Simulation summary

SrMg6La5 in Immm, (100) surface, 8.3 Å film by PBEsol -> work function 3.18 eV
tetragonal Ga$_4$CuY$_5$ (1 1 0) surface in P4/mmm, 9.8 Å slab by HISS -> work function 3.45 eV
tetragonal InCuTiMg (1 1 0) surface in P4mm, 6.4 Å slab by r²SCAN+rVV10 -> work function 4.03 eV
hexagonal NiCoRu$_2$ (11$\bar{2}$0) surface in P$\bar{6}$m2, 7.8 Å slab by LDA -> work function 4.83 eV
tetragonal AlMn$_2$Mo (1 1 0) surface in P4/mmm, 6.2 Å slab by vdW-DF-C09 (remark: doubtful) -> work function 4.61 eV
hexagonal ZIS in P6$_3$mc, ultrathin sheet, 1-layer slab by LDA (remark: doubtful) -> work function 6.78 eV
tetragonal Mn$_5$VTa$_4$ (1 0 1) surface in P4/mmm, 11.7 Å slab by r²SCAN+rVV10 -> work function 3.97 eV
YNi2CuGa4 in R-3m, (11-20) surface, 4.1 Å film by LDA -> work function 4.54 eV
tetragonal MnW$_2$Ti (1 0 0) surface in P4/nmm, 4.3 Å slab by PBEsol -> work function 4.61 eV
tetragonal In$_2$AgSc$_3$ (1 1 0) surface in P4/mmm, 9.5 Å slab by r²SCAN+SOC -> work function 3.86 eV
V3Ag2 in I4/mmm, (110) surface, 8.5 Å film by HISS -> work function 4.16 eV
rhombohedral GaPdO$_2$ (11$\bar{2}$0) surface in R$\bar{3}$m, 4.4 Å slab by PBEsol -> work function 4.41 eV
Ta3Mo4Cr in P4/mmm, (110) surface, 6.7 Å film by HSEsol -> work function 4.82 eV
tetragonal Ga$_6$Sr (1 0 1) surface in P4/nbm, 7.2 Å slab by PBEsol (remark: doubtful: the cells may differ in a second way, such as a distortion that only some of them made, so their differences needn't come from the stated change) -> work function 3.81 eV
tetragonal NiPt$_3$Fe$_2$ (1 0 1) surface in P4/mmm, 10.4 Å slab by HSE06 -> work function 4.47 eV
monoclinic In$_3$Cu (1 1 0) surface in P2$_1$/m, 7.1 Å slab by optPBE-vdW -> work function 4.06 eV
monoclinic ZnPt$_3$Ti$_2$ (1 0 0) surface in C2/m, 8.2 Å slab by PBEsol -> work function 4.24 eV
monoclinic FeTlSe$_2$ (1 0 0) surface in C2/m, 15.4 Å slab by PBEsol (remark: not the ground state; doubtful) -> work function 3.98 eV
monoclinic Zn$_6$Ir$_3$Mg$_2$ (0 0 1) surface in C2/m, 9.5 Å slab by HSE06 -> work function 3.76 eV
MgAlB4 in P6/mmm, (11-20) surface, 7.6 Å film by TASK -> work function 4.39 eV
TaIr3 in R-3m, (0001) surface, 17.8 Å film by rev-vdW-DF2 -> work function 5.57 eV
tetragonal Co$_5$Rh$_4$ (1 0 0) surface in I4/mmm, 7.7 Å slab by HISS (remark: doubtful) -> work function 4.31 eV
InPtRhSc, (100)-oriented film, ~11 Å thick, outermost In replaced by Sn by BEEF-vdW -> work function 4.12 eV
cubic MoW (1 1 1) surface in Fd$\bar{3}$m, 7.3 Å slab by HSE06 -> work function 4.27 eV
hexagonal Ta$_2$CN (11$\bar{2}$0) surface in P$\bar{6}$m2, 5.9 Å slab by optB88-vdW -> work function 4.66 eV
tetragonal InPd$_2$La$_2$ (1 0 0) surface in P4/mbm, 11.7 Å slab by HSE06 -> work function 2.77 eV
tetragonal IrFe$_2$Zr$_3$ (1 1 0) surface in P4/mmm, 9.0 Å slab by PBEsol -> work function 4.15 eV
orthorhombic Au$_2$PdMg$_8$ (0 0 1) surface in Immm, 18.7 Å slab by PBEsol -> work function 3.92 eV
rhombohedral Ni$_3$Pd (10$\bar{1}$0) surface in R$\bar{3}$m, 5.9 Å slab by PBEsol -> work function 4.94 eV
monoclinic AlAg$_3$ (0 0 1) surface in C2/c, 4.7 Å slab by mBEEF -> work function 4.53 eV
hexagonal AgBaSi (11$\bar{2}$0) surface in P6$_3$/mmc, 8.7 Å slab by MS0 -> work function 3.06 eV
tetragonal TaMgN$_2$ (1 0 1) surface in I4$_1$/amd, 7.7 Å slab by HSE06 (remark: doubtful) -> work function 2.28 eV